Compound, Symmetry, Theory, Remark, Formation energy [eV atom⁻¹]
K2BaMo2O8, R-3m, TPSS, doubtful: it includes the strain energy of another functional's geometry, -2.3
Zn3LiBa4Ge4, I-42m, DFT (LDA), doubtful: it includes the strain energy of another functional's geometry, -0.5
Ca4CdAs, P4/mmm, DFT (LDA), -, -0.5
AuAt, F-43m, DFT-PBEsol, -, 0.1
SnGe2C, R3m, r2SCAN+SOC, -, 0.5
MgSiPBi, I212121, DFT-HSE06, -, -0.1
NaCu2, Fd-3m, DFT-HSE06, -, 0.1
AlAg2KF6, Fm-3m, PBEsol+D3(BJ), doubtful: it includes the strain energy of another functional's geometry, -2.2
HgBeMg2Te4, P-42m, SCAN+rVV10, -, -0.6
Nb4Ta2C3, P-3m1, DFT-HSE06, -, -0.7
WHf4, I4/m, DFT (LDA), doubtful: it includes the strain energy of another functional's geometry, 0.1
NaKH4N2, Pm, SCAN+rVV10, doubtful: the cell isn't fully relaxed, -0.4